Computed values

| Crystal | Symmetry | System | Theory | Calculated bandgap energy [eV] |
|---|---|---|---|---|
| Ag₅CuSn₂ | Pm | +2% strain applied along the [010] axis | PBEsol | 0.00 |